First-principles data

DyNaS₂ (R-3m, rhombohedral), under biaxial strain of +1% in the (11-20) plane
functional: r2SCAN+SOC
maximum site-projected spin moment: 4.759 Bohr magnetons
magnitude of the largest atomic orbital magnetic moment: 0.778 Bohr magnetons

CaO3 (Aea2), +0.5% biaxial strain in the (001) plane
functional: r²SCAN
longest Ca bond length in the first coordination shell: 3.061 angstrom
ε_⊥ (normal to the (001) plane): -0.503 %

Zr6AlGa2C3 (C2/m)
functional: BEEF-vdW
electronic density of states near the Fermi level (within about 0.4 eV): 0.401 states/eV per atom
mixing enthalpy with respect to R-3m Zr₂GaC and R-3m Zr₂AlC: 3.729 meV per atom

AlLa₃C (Pm-3m, cubic)
functional: PBEsol
remark: without LO-TO splitting
highest Γ-point phonon frequency: 142 cm^-1

PbFr₂Cl₄ (I4/mmm, tetragonal)
functional: rMS-RPBEl
electron band mass: 0.37 m_e

Na₂RbH₃ (Immm, orthorhombic), uniaxial strain ε = +0.75% along [001]
functional: HSE06
remark: without LO-TO splitting
highest Γ-point phonon frequency: 876 cm^-1

PtMo (Pmma, orthorhombic), [010]–[001] shear strain: +1.2%
functional: LDA (VWN)
electronic density of states near the Fermi level (within about 0.2 eV): 0.751 states/eV per atom
average v_F: 3.667 10⁵ m/s

Au3InSb2 (I4/mmm)
functional: SG4
electronic density of states near the Fermi level (within about 0.2 eV): 0.415 states/eV per atom

SnZnP₂ (R3m, rhombohedral)
functional: MACE-MPA-0 (machine-learned potential)
cell volume per atom: 23.1 A^3/atom

K6OTe2 (Fm-3m)
functional: MACE-MPA-0 (machine-learned potential)
remark: without LO-TO splitting
highest Γ-point phonon frequency: 314 cm^-1

MgGe₄O₉ (C2, monoclinic)
functional: PBEsol
heat of formation: -1.80 eV atom⁻¹

Hf₃SeS₂ (Cmcm, orthorhombic)
functional: PBEsol
electronic density of states near the Fermi level (within about 0.4 eV): 0.305 states/eV per atom
G_Hill: 95.97 GPa
aggregate Young's modulus Y (VRH): 238.2 GPa
highest Gamma-point phonon wavenumber of the calculated cell: 328.3 cm^-1
mixing enthalpy with respect to P63/mmc HfSe and P63/mmc HfS: 18.39 meV per atom
ν_H: 0.241

YLaO₃ (P3m1, trigonal)
functional: r²SCAN
lattice constant a: 3.801 angstrom
lattice parameter c: 5.990 angstrom
crystal density: 6.112 g/cc
average nearest-neighbour interatomic distance: 2.329 angstrom
minimum first-shell distance around O: 2.229 angstrom
longest O bond length in the first coordination shell: 3.119 angstrom

GaTi₂Ge₃ (Amm2, orthorhombic), (001)-plane biaxial strain: +2.4%, cell clamped out of plane
functional: HSEsol
calculated band gap: 0.00 eV

CrY₂N (R-3m, rhombohedral), (0001)-plane biaxial strain: +3%, cell clamped out of plane
functional: MS-B86bl
electronic density of states near the Fermi level (within about 0.2 eV): 0.520 states/eV per atom
average v_F: 2.994 10⁵ m/s
spin polarization P close to the Fermi level: 9.92 %
maximum site-projected spin moment: 3.987 Bohr magnetons
strain-induced change in total energy: 19.68 meV per atom
direction-averaged in-plane stress σ_ip (positive for tension): 4.961 GPa

CdGaSbTe (R3m), +1.5% biaxial strain in the (0001) plane
functional: LDA
remark: without LO-TO splitting
highest Γ-point phonon frequency: 202 cm^-1